Calculated properties

[LAK on r2SCAN geometries] a-InGaZnO₄ obtained at a quenching rate of 3 K ps⁻¹, Zn atom (bonded to 4 O; 3.16 Å from the defect) at an O vacancy (charge 0; the missing O was bonded to 2 In and 1 Ga; nearest metals Ga at 1.5 Å, In at 1.8 Å, In at 2.4 Å, Zn at 3.2 Å and Zn at 3.2 Å) (remark: such values missed their lab check; a learned potential made the glass): quadrupole coupling C_Q of ⁶⁷Zn = 20.7 MHz
[r2SCAN with semicore states] a-In-Zn-O (cation ratio In:Zn = 1:3), Zn atom (bonded to 4 O at 1.89 to 2.03 Å), pristine, quenched model 4 (remark: such values missed their lab check; a learned potential made the glass): quadrupole coupling C_Q of ⁶⁷Zn = -17.9 MHz
[HSE06 on r2SCAN geometries] a-In-Zn-O (cation ratio In:Zn = 1:1), Zn atom (with a share of the trapped electrons; neighbours O at 1.97, 2.03 and 2.11 Å; nearest metal In at 2.73 Å; 2.41 Å from the defect) at interstitial H (charge -1; as a hydroxyl; nearest metals Zn at 2.4 Å, Zn at 2.5 Å, In at 2.5 Å, In at 2.6 Å and In at 2.7 Å) (remark: such values missed their lab check; a learned potential made the glass; it may ionize in a larger cell; metals trap two of the electrons, and in HSE06 such forms are almost never as stable as charge +1; includes a lasting rearrangement of the glass): quadrupole coupling C_Q of ⁶⁷Zn = 11.1 MHz, field-gradient asymmetry η = 0.67